DFT results

amorphous InGaZnO₄ with a low mass density of 5.24 g cm⁻³, O atom (bonded to 2 Ga and 1 Zn; 3.02 Å from the defect) at an O vacancy holding two H (charge 0; as two H on metals; the missing O was bonded to 2 Ga and 1 Zn; nearest metals Ga at 1.7 Å, Ga at 1.9 Å, Zn at 3.4 Å, In at 3.9 Å and Ga at 4.1 Å); DFT-r2SCAN (remark: not checked against measurements; a learned potential made the glass; with the core hole its sign may differ); O 1s binding energy shift in the initial-state approximation, relative to the O mean in the pristine film: 0.16 eV; ΔEB(O 1s, initial state) with respect to the same site in the defect-free cell: 0.18 eV